{"compound": "gas-phase negative ion formation via e⁻ + ReOCl₂ → ReOCl⁻ + Cl", "method": "B2GP-PLYP-D3(BJ)//ωB97X-D3(BJ)", "remark": "not checked against measurements", "thermochemical reaction threshold ΔE(0 K) [eV]": 2.25}
{"compound": "C (carbon)", "space_group": "Fd3̄m", "system": "tungsten interstitial (Wᵢ), neutral", "method": "r2SCAN", "d(W–C) for the 5th nearest C atom [Å]": 1.99, "bond-stretching force constant k between W and its 5th closest C atom [eV/Å²]": 21.7}
{"compound": "InGaZnO₄:Nb (R3m) at a doping concentration of 7.7×10²⁰ cm⁻³ (6.25% of Zn replaced)", "system": "crystal with Ga and Zn in separate layers, periodic array of neutral dopants, at the undoped r2SCAN lattice, no spin-orbit coupling", "method": "r2SCAN", "remark": "not checked against measurements; dopant states pin the Fermi level, so the carrier count is an estimate", "net magnetisation per impurity atom [Bohr magnetons]": 1.48, "local magnetic moment of Nb [Bohr magnetons]": 1.10, "magnetic moment on the ligands of Nb [Bohr magnetons]": 0.03}
{"compound": "clean TiN(100) surface", "system": "reaction Ru(EtCp)2 → C14H17Ru* + H* (by C-H scission, on the surface's metal atoms; Ru(EtCp)2 = bis(ethylcyclopentadienyl)ruthenium) at a full inhibitor layer of bis(dimethylamino)dimethylsilane (bound by SiMe2(NMe2)2 → SiC4H12N* + C2H6N*; 1.1 per nm²), less one molecule per cell,, 1.78 nm² cell, gas at 10 Pa", "method": "transition-state theory on r²SCAN+rVV10", "remark": "not checked against measurements; assumes that the H is carried off; from a constrained structure, not a true saddle; with estimated vibrations", "log10 of the net rate per site in s⁻¹ at 150 °C, ignoring competing reactions": -2.0, "log10 of the net rate per site in s⁻¹ at 250 °C, ignoring competing reactions": -1.8, "log10 of the net rate per site in s⁻¹ at 350 °C, ignoring competing reactions": -1.7}